Compound & Space group & System & Method & Maximum first-shell bond length around nickel [Å] & Mean ε$_{trans}$ [%] \\
\hline
Ni$_3$Zn$_3$Sn$_2$ & #25 & uniaxial strain ∥ [001]: +1% & PBE & 3.279 & -0.359 \\